Computed values

A15 V3Au, (110) in-plane biaxial strain of -0.8%; PBEsol; density of states within about 0.2 eV of the Fermi level 1.730 states/eV per atom; energy relative to the unstrained cell 1.521 meV/atom; mean in-plane stress, positive in tension -2.395 GPa
PdAu2Zn (I-4m2); HSE06; theoretical band gap 0.00 eV
Ti3AuN2 (P63/mmc); PBEsol (remark: without LO-TO splitting); highest zone-center phonon frequency 591 cm-1
Mg3Zn3SSe2Te3 (Pm, #6); r²SCAN; volume 27.0 Å³/atom